First-principles data

[r²SCAN+rVV10] (101)-oriented alpha-cristobalite SiO₂ with a silanol number of 4.9 OH/nm2 (all single silanols), reaction O-SiHCl2* + H2O2 → O-SiCl2(OH)* + H2O (oxidant's insertion; following O-H* + SiHCl3 → O-SiHCl2* + HCl; the grafted Si is bonded to one O of the surface), simulation cell of area 1.63 nm²: zero-point correction to the activation barrier (from the adsorbed state) = -0.10 eV, zero-point correction to the transition-state energy (relative to the separated reactants) = -0.03 eV, zero-point correction to the adsorption energy before reaction = 0.07 eV, zero-point correction to the reaction energy (from the separated reactants to the separated products) = 0.03 eV
[r²SCAN+rVV10] F/Ge(100)-(2×1) with F-Ge-Ge-F dimers, etch step (*Ge)2(*GeF)GeF + Br2(g) → (*Ge)2GeBrF + *GeBrF (Br2 breaking the Ge-Ge dimer bond), in-plane cell area of 1.28 nm² (remark: a state is metallic, and so sensitive to the k-mesh; its electronic state is in doubt): zero-point correction to the activation barrier (from the adsorbed state) = -0.04 eV, zero-point correction to the transition-state energy (relative to the separated reactants) = -0.03 eV
[r²SCAN+rVV10] Si(111) with one Cl on each top Si atom, etch step (*Si)2SiCl2 + H(g) → (*Si)SiHCl2 + *Si• (H• breaking the Si-Si back bond; once the site has reacted with 1 Cl2), cell area 1.15 nm² (remark: an adsorbed atom starts beneath the surface; includes the strain of a crowded layer): zero-point correction to the activation barrier (from the adsorbed state) = 0.02 eV, zero-point correction to the transition-state energy (relative to the separated reactants) = 0.04 eV, zero-point correction to the adsorption energy before reaction = 0.03 eV
[r²SCAN+rVV10] bare Si0.5Ge0.5(100), with buckled dimers (p(2×2)), etch step (*Ge)2(*SiCl)GeCl → (*Ge)2GeCl2 + *Si (Cl moving from its neighbour; once the site has reacted with 1 Cl2), 1.22 nm² cell (remark: one random arrangement of the alloy): zero-point correction to the activation barrier = -0.04 eV
[r²SCAN+rVV10] β-Si₃N₄(0001) (NH₂: 6.0/nm², NH: 6.0/nm²), reaction N-H* + B(NMe2)3 → N-B(NMe2)2* + HNMe2 (first ligand exchange), simulation cell of area 1.50 nm²: zero-point correction to the activation barrier (from the adsorbed state) = -0.10 eV, zero-point correction to the transition-state energy (relative to the separated reactants) = -0.09 eV, zero-point correction to the adsorption energy before reaction = 0.01 eV, zero-point correction to the reaction energy (from the separated reactants to the separated products) = -0.02 eV